HSE run on titanium gallium nitride Ti2GaN, (11-20)-oriented slab, about 9 Å thick (on the ordered crystal's own axes), with Zr for the outermost Ti finished: calculated band gap = 0.0 eV
DFT-LDA run on Sr-Ag-Ga-Sn compound SrAg2GaSn [Imm2, no. 44] (remark: doubtful: it includes the strain energy of another functional's geometry) finished: formation energy = -0.4 eV/atom
r²SCAN run on barium titanium manganese selenide Ba2TiMnSe6 [P-3m1, no. 164], (10-10)-oriented surface, 18.0 Å film (remark: not the ground state) finished: work function = 4.1 eV
r²SCAN run on Sr2SnO4 [Cmce] finished: electron effective mass = 0.39 m_e
GAM run on barium gold tin antimonide Ba2Au4Sn3Sb [C222, no. 21], lithium-on-gold substitution (Li_{Au}) (site 1 of 3), 1 in 12 (remark: doubtful: it includes the strain energy of another functional's geometry) finished: substitution energy = 0.2 eV
GGA-PBEsol run on HfTiNbSi6 [Cm] finished: density of states within about 0.4 eV of the Fermi level = 0.597 states/eV per atom
MACE-MPA-0 (machine-learned potential) run on Sr-Ca-Rh compound SrCa3Rh [P-1, no. 2] (remark: without LO-TO splitting) finished: highest zone-center phonon = 210 cm-1
OFR2 run on Mn-Co-Zn compound MnCo2Zn [Fm-3m, no. 225] finished: density of states within about 0.4 eV of the Fermi level = 0.987 states/eV per atom, spin polarisation near the Fermi level = 37.28 %, largest spin moment on one atom = 2.468 μB
HSE run on SnSi6C(010) [Cm, no. 8], 5.5 Å film (remark: doubtful: it includes the strain energy of another functional's geometry) finished: surface energy = 1.1 J/m2
r²SCAN run on silver aluminum telluride (AgAlTe2), (010)-oriented slab, about 9 Å thick ({110} on the underlying cubic axes), with Se for the outermost Te finished: ionization potential = 5.6 eV
r2SCAN+rVV10 run on HfSn2GeO8 [Cm], neutral Hf interstitial, 36-atom cell, from the pure elements (remark: doubtful: it includes the strain energy of another functional's geometry) finished: formation energy = -4.5 eV
HSE run on WMoS2Se2 [Pmn21, no. 31], scandium-on-tungsten substitution (Sc_{W}), 1 in 4 (remark: doubtful: the moment doesn't fit the electron count, so bands are partly filled on this k-mesh) finished: calculated gap between filled and empty levels = 0.000 eV, net spin moment of the cell = 2 μB, largest spin moment on one atom = 0.463 μB